DFT results

We ran r2SCAN on Sr3RuO5 [P4/mbm] and found that its compression modulus is 126 GPa.
When Al1 In1 O3 [P63/mmc, hexagonal] is calculated with r²SCAN+rVV10, the rigidity modulus is 99 GPa and the Young's modulus (Y) is 257 GPa.
We ran r2SCAN on Mn3FeCrS5 [P3m1] and found that its largest site-resolved magnetic moment is 4.26 μ_B, its saturation magnetization is 0.00 T, its magnitude of the spin polarization at the Fermi level is 0.00 % and its energy by which FM order is favored over the best competing order is -120 meV per magnetic atom.
When the (10-14) surface of Br1 Cl3 In3 [R3c, rhombohedral] is calculated with r²SCAN+rVV10, the E_surf is 0.07 J/m².
We ran r2SCAN on Hf27 N26 [Fm-3m, cubic] and found that its magnetic moment is 0.00 μB per atom.
We ran r²SCAN+rVV10 on Nd1 Rh1 Te1 [F-43m, cubic] and found that its average volume per atom is 24.1 Å³/atom.
We ran r2SCAN on SbAs3O6 [P21] and found that its volumetric mass density is 4.40 g/cm³, its energy above the lowest-energy combination of other phases is 1 meV/atom and its cohesive energy per atom is 4.13 eV/atom.
When Al1 Ga1 Se3 [Cc, monoclinic] is calculated with DD-r²SCANH with spin-orbit coupling, the DD-r²SCANH direct–fundamental gap difference E_g,dir − E_g is 0.00 eV.
When Pb1 S8 Sr1 Ti2 Tl4 [P2, monoclinic] is calculated with HSE06, the theoretical smallest valence-to-conduction band separation at the same k-point is 2.70 eV and the theoretical E_g (with SOC) is 2.20 eV.
When K5O [Cmcm] is calculated with r2SCAN, the volumetric mass density is 1.14 g/cm³, the cohesive energy per atom is 1.76 eV/atom and the total DOS at the Fermi energy is 0.442 per eV per atom.
When ZrNbO3N [Pca21] is calculated with HSE06, the theoretical smallest valence-to-conduction band separation at the same k-point is 3.09 eV, the theoretical E_g (with SOC) is 3.05 eV, the volumetric mass density is 6.35 g/cm³ and the energy above the lowest-energy combination of other phases is 37 meV/atom.
We ran r²SCAN+rVV10 on Bi1 Hg1 Sb1 [C2/m, monoclinic] and found that its ω_p,a is 3.07 eV, its plasma frequency along the b axis is 3.39 eV, its plasma energy along the c direction is 6.77 eV and its ω_p (maximum over directions) is 6.77 eV.
When Mg2GeS4 [Pnma] is calculated with r²SCAN+rVV10, without spin-orbit coupling, over all directions, the m_e* is 0.61 mₑ.
When As1 C2 Hf2 P1 Ta2 [P-6m2, hexagonal] is calculated with r2SCAN, the volumetric mass density is 12.17 g/cm³, the energy above the lowest-energy combination of other phases is 22 meV/atom, the cohesive energy per atom is 7.26 eV/atom and the total DOS at the Fermi energy is 0.122 per eV per atom.
We ran r²SCANh on La4Ti3O12 [P31c] and found that its E_f is -3.66 eV/atom.
We ran r2SCAN on B14 Ir2 W5 [P21/m, monoclinic] and found that its rigidity modulus is 256 GPa and its Young's modulus (Y) is 607 GPa.